Computed values

| Formula | Space group | System | Method | Remark | Result |
|---|---|---|---|---|---|
| ordered Hf₀.₅Zr₀.₅O₂ | Pc | Hᵢ–Vac_O, at an O site coordinated by 2 Hf and 2 Zr (mean distance 2.19 Å), magnetic moment 0 μB in charge state -1 and 1 μB in charge state -2, metastable configuration in charge state -2 | DD-r2SCAN | from an extrapolated curve; such barriers missed their lab check, and real ones can be far lower | electron capture barrier Eb (classical, CCD, initial charge state q = -1) 0.01 eV; Marcus barrier height for electron trapping at the defect with charge -1 0.01 eV |
| wurtzite aluminum nitride | P6₃mc | point defect K_Al, N↑ − N↓ equivalent to 1 μB at q = -1 and 0 μB at q = -2 | DD-r2SCAN | such barriers missed their lab check, and real ones can be far lower | electron capture barrier Eb (classical, CCD, initial charge state q = -1) 2.25 eV; Marcus barrier height for electron trapping at the defect with charge -1 2.36 eV; Eb (Marcus), hole capture, q = -2 0.88 eV |
| cubic gallium antimonide | - | point defect Cr_Ga, N↑ − N↓ equivalent to 3 μB at q = 0 and 4 μB at q = -1 | HSE06 | may be a broken-symmetry spin state; from an extrapolated curve; such barriers missed their lab check, and real ones can be far lower | electron capture barrier Eb (classical, CCD, initial charge state q = 0) 0.66 eV; Eb,p (classical, CC diagram, q = -1 before capture) 0.08 eV |
| InGaZnO4 | P2/m | Ga on Zn's site next to Zn on Ga's site, with its cations ordered, net spin 1 μB at charge +1 and 0 μB at charge 0, in a metastable form at charge 0 | r2SCAN | one charge would lose its carrier to a band; such barriers missed their lab check, and real ones can be far lower | electron capture barrier Eb (classical, CCD, initial charge state q = +1) 1.00 eV |